{"formula": "PbSnTe2", "sg": "P4/mmm", "case": "(110) face, 12.7 Å film", "xc": "DFT-HSE06", "electron affinity [eV]": 3.39}
{"formula": "Ga2AlSb3", "sg": "C2221", "case": "(110) face, 5.8 Å film", "xc": "r2SCAN+D3(BJ)-ATM", "electron affinity [eV]": 4.10}
{"formula": "GaAlN2", "sg": "R3m", "case": "(11-20) face, 6.3 Å film", "xc": "DFT-r2SCAN", "electron affinity [eV]": 3.47}
{"formula": "Bi4Sb2Te9", "case": "sheet", "xc": "DFT-PBEsol", "electron affinity [eV]": 4.42}
{"formula": "Li3PSe4", "sg": "I-42m", "case": "(100) face, 8.9 Å film", "xc": "RPBE+D3", "electron affinity [eV]": 4.04}
{"formula": "HfTiO4", "sg": "P21", "case": "(100) face, 9.7 Å film", "xc": "AM05", "electron affinity [eV]": 4.79}
{"formula": "Sn3GeSi2", "sg": "Imm2", "case": "(010) face, 4.3 Å film, hydrogen-capped", "xc": "revPBE", "electron affinity [eV]": 3.62}
{"formula": "ScInN2", "sg": "R-3m", "case": "(11-20) face, 6.5 Å film", "xc": "DFT-PBE", "electron affinity [eV]": 3.94}
{"formula": "InGaS2", "sg": "R3m", "case": "two-dimensional crystal, 1 layer", "xc": "PBE0@PBE", "remark": "doubtful", "electron affinity [eV]": 3.84}
{"formula": "Li3N", "sg": "P6/mmm", "case": "(10-10) face, 18.8 Å film", "xc": "DFT-PBEsol", "remark": "doubtful: the cell may not be fully relaxed", "electron affinity [eV]": 1.85}
{"formula": "As2Se3", "sg": "C2/m", "case": "two-dimensional crystal, 1 layer", "xc": "HSE03", "electron affinity [eV]": 4.33}
{"formula": "AgCuClBr", "sg": "P3m1", "case": "(11-20) face, 7.9 Å film", "xc": "DFT (LDA)", "electron affinity [eV]": 4.73}
{"formula": "sinoite (Si2N2O)", "case": "(010) face, 11.0 Å film", "xc": "DFT-HSE06", "electron affinity [eV]": 2.90}
{"formula": "Al2NP", "sg": "P3m1", "case": "(11-20) face, 5.2 Å film", "xc": "PW91", "electron affinity [eV]": 3.86}
{"formula": "γ-CuI", "case": "(110) face, 10.6 Å film", "xc": "PBE+D3(BJ)", "electron affinity [eV]": 3.12, "measured": "CuI (F-43m): electron affinity 3 eV"}
{"formula": "MgZnSe2", "case": "thin film exposing the (11-20) face, about 8 Å thick, with O for the outermost Se", "xc": "DFT-PBEsol", "electron affinity [eV]": 3.48}